Calculated properties

According to r²SCAN, Cs₈Ga₅H₁₅ (No. 203) has a Ga–H nearest-neighbor distance of 1.63 Å, a smallest gallium–gallium separation d_min of 2.49 Å and a Cs–H nearest-neighbor distance of 3.03 Å.
At the r²SCAN level, K3NaSn2O6 (C2/m) shows a Sn–O nearest-neighbor distance of 2.12 Å, a Na–O nearest-neighbor distance of 2.37 Å and a K–O nearest-neighbor distance of 2.57 Å.
At the r²SCAN level, ZrCu2Zn3 (P63/mmc) shows a Cu–Zn nearest-neighbor distance of 2.47 Å, a smallest zinc–zinc separation d_min of 2.63 Å and a Zr–Cu nearest-neighbor distance of 2.75 Å.
At the r²SCAN level, Ba₇Sn₃N₂ (No. 65) shows a Ba–N nearest-neighbor distance of 2.50 Å, a smallest tin–tin separation d_min of 3.34 Å and a Ba–Sn nearest-neighbor distance of 3.66 Å.